Calculated properties

La2Pd3AuGa4 [P-4m2] | DFT (r2SCAN) | absorption of a small sphere in water (400 to 700 nm) 29 μm²/μm³ | absorption of a small sphere in water (700 to 1350 nm) 4.9 μm²/μm³
Al8Cu4Ho [I4/mmm, #139] | DFT (r2SCAN) | interband ε2 (3 eV) 22 | interband ε2 (5 eV) 6.4
EuSiF6 [R-3m, #166] | DFT (r2SCAN) | field gradient Vzz (Eu) 1.37 ×10²¹ V/m² | field gradient's asymmetry (Eu) 0.00 | quadrupole coupling size (Eu) 30.0 MHz | highest NQR line (Eu) 9.00 MHz | field gradient Vzz (Si) -0.26 ×10²¹ V/m² | field gradient's asymmetry (Si) 0.00
K2MgCr2O8·2H2O [P-1, #2] | DFT (r2SCAN) | elastic constant (C44) 16.4 GPa | elastic constant (C55) 14.7 GPa | elastic constant (C66) 22.5 GPa | elastic constant (C14) 6.1 GPa | elastic constant (C15) 1.1 GPa | elastic constant (C16) -7.8 GPa